Computed values

| Crystal | Space group | Functional | E_form [eV/atom] | experiment |
|---|---|---|---|---|
| As2O5 | C2/c, #15 | HSE06 | -1.09 | As2O5 (P212121): formation enthalpy = -221.1 kcal/mol (298 K) |